Calculated properties

According to r2SCAN+rVV10, a surface Cu atom (bonded to O, and to Cl of the adsorbate; 0.5 Å below the adsorbate-free surface's top heavy atom) beside reacted AlMe2Cl (split into CH3AlCl (on Cu and O) and CH3O (with O from the slab, with no bond to the surface)) on clean (111) surface of Cu2O (coverage 0.81 per nm²) (remark: another termination may be more stable; the surface is metastable, as it has a lower form; other products may be lower) has a Cu–O bond length of 1.86 Å and a d(Cu–Cl_ads) of 2.20 Å.